First-principles data

1. IrGe in Pnma, (110) face, 7.5 Å film: hybrid DFT (HSE06) computed E$_{gap}$ 0.0 eV [experiment: bulk IrGe (B13, MnP type, Pnma): band gap 0 eV (a metal, no gap)]
2. MgAg8In2 in C2/m, (001) surface, 12.6 Å film: DFT (r2SCAN) surface energy σ 0.9 J/m2